At the rev-vdW-DF2 level, CH3N* → CH2N* + H* on Ni(111) (remark: not checked against measurements) shows a ΔE of reaction with adsorbates at infinite separation of 0.12 eV.
According to DFT (r2SCAN), the Σ5 (430)/(100)[001] asymmetric tilt grain boundary in rock-salt TiN has a minimum N–N separation of 2.77 Å, a nearest-neighbor N-Ti distance (shortest) of 1.94 Å and a minimum Ti–Ti separation of 2.82 Å.
According to TASK, interstitial H near the interface of amorphous HfO2 on amorphous SiO2 (4.0 Å into the amorphous SiO2 from interface 2, bonded to 1 O at charge +1, bonded to 1 Si at charge -1) (remark: one site in one model; includes a wider rearrangement of the stack; its depth differs with its charge; the same calculation in HSE06 missed its lab check) has an effective electron correlation energy, U_eff, of the defect in charge state 0 of -1.43 eV.
According to DFT (r2SCAN), an O atom (bonded to 1 In and 2 Ga; 1.74 Å from the defect) at interstitial H (charge -1; as a hydroxyl; nearest metals Zn at 2.4 Å, In at 2.7 Å, In at 2.8 Å, Ga at 2.8 Å and Ga at 3.0 Å) in amorphous In-Ga-Zn oxide (In:Ga:Zn = 1:3:2) (remark: not checked against measurements; a learned potential made the glass; it may ionize in a larger cell; metals trap two of the electrons, and in HSE06 such forms are almost never as stable as charge +1; without the cell's charged background, about 0.2 eV higher per unit of positive charge; with the core hole its sign may differ) has an initial-state O 1s core-level binding energy shift relative to the O average in the defect-free film of -0.23 eV and an initial-state O 1s core-level binding energy shift relative to the same atom in the defect-free structure of -0.06 eV.
According to r2SCAN+rVV10, 1,3-diisopropyltriazene adsorbed on bare Cu(111) (coverage 0.67 per nm², intact) has a Bader charge on the adsorbate (net, positive for electron loss) of 0.03 e and an adsorption-induced work function change of -0.88 eV.
According to r2SCAN+rVV10 with HSE06 band edges, Mo_As in monoclinic As2Se3 (P21/c) (on the 4e site with 3 Se neighbours at a mean 2.43 Å) (remark: a lower state may be missing; a charge may not be stable) has a maximum stable charge state of 2 e and a minimum stable charge q_min of -2 e.
According to RPBE//rev-vdW-DF2, Nb(cyclo[CCHCHCHCH])Cp adsorbed on Si-terminated NbSi2(10-12) (remark: the same calculation in rev-vdW-DF2 missed its lab check) has a formation energy relative to Nb(s), CH4(g) and H2(g) of 11.83 eV.
According to PBEsol ΔSCF on HSE06 geometries, an O atom (bonded to 2 Si at 1.61 to 1.62 Å with an angle of 144°; 5.9 Å into the amorphous SiO2 from the interface) in a stack of orthorhombic-phase (100) Hf0.5Zr0.5O2 on top of a-SiO2 (remark: atoms' shifts narrowly missed their lab check; one small model of the interface; the alloy is an ordered stand-in; includes this model's interface dipole) has an O 1s CLS (ref. mean BE inside o-Hf0.5Zr0.5O2) of 2.02 eV, an initial-state part of the O 1s shift (relative to the mean line inside the orthorhombic Hf0.5Zr0.5O2) of 0.18 eV and a final-state (screening) part of the O 1s shift (relative to the mean line inside the orthorhombic Hf0.5Zr0.5O2) of 1.84 eV.
According to LAK on r2SCAN geometries, a Ga atom (bonded to 4 O; 3.78 Å from the defect) at an O vacancy holding one H (charge +1; as H on metal; the missing O was bonded to 2 In and 1 Ga; nearest metals Ga at 1.9 Å, In at 2.1 Å, In at 2.5 Å, Ga at 3.5 Å and In at 3.5 Å) in amorphous InGaZnO4 cooled from the melt at 270 K/ps (remark: such values missed their lab check; a learned potential made the glass) has a C_Q (e²qQ/h) of ⁷¹Ga of 23.6 MHz.
According to r2SCAN+rVV10, Sc-doped wurtzite GaN with Sc on 45.8% of cation sites (stress-free, one quasi-random Ga26Sc22N48 cell) has a unit-cell parameter a of 3.353 Å and a unit-cell parameter c of 5.161 Å.
According to DFT (r2SCAN), an O atom (bonded to 1 In, 1 Ga and 1 Zn; 3.70 Å from the defect) at interstitial H (charge -1; as a hydroxyl; nearest metals Ga at 2.5 Å, Ga at 2.6 Å, Ga at 2.6 Å, In at 2.7 Å and Ga at 3.4 Å) in amorphous 1:2:1 indium-gallium-zinc oxide (remark: such values missed their lab check; a learned potential made the glass; metals trap two of the electrons, and in HSE06 such forms are almost never as stable as charge +1; includes a lasting rearrangement of the glass) has an electric quadrupole coupling constant C_Q of the O-17 nucleus of 6.46 MHz and a quadrupole asymmetry parameter η of 0.17.
At the r2SCAN (VASP) level, Sn substituting for As at the (111) coherent twin boundary in cubic As1 Ga1 (F-43m) (a rotation twin, charge -1) (remark: not checked against measurements; uncertain by about 0.005 eV from the potential step across the fault) shows a dopant segregation energy at the site closest to the fault plane, taken from the side of the polar fault with the lower dopant energy, negative values meaning segregation is favored of -0.013 eV.